Computed values

Task: estimate the r2SCAN ΔSCF on r2SCAN+rVV10 geometries result for a surface Si atom (bonded to 3 C, and to N of the adsorbate; 0.1 Å below the adsorbate-free surface's top heavy atom) beside intact adsorbed aniline on unterminated 4H-SiC(11-20) surface (adsorbed at a surface density of 0.93 × 10¹⁴ per cm²).
Answer: Si 2p3/2 BE (vs. E_vac of the adsorbate-free surface, one-point calibration to experiment) 105.52 eV, ΔBE(Si 2p3/2) vs. the substrate peak -0.01 eV, initial-state component of the Si 2p3/2 binding energy shift with respect to the substrate line -0.20 eV and Si 2p3/2 XPS shift due to final-state effects, measured from the substrate's own peak 0.19 eV